Simulation summary

| formula | case | functional | lowest optical-branch frequency at the BZ center (negative for an imaginary mode) [cm⁻¹] | direction-averaged optical dielectric constant |
|---|---|---|---|---|
| CdCl2-type magnesium dichloride | under biaxial strain of +3% in the (0001) plane | PBE+D3(BJ) | 152.7 | 2.833 |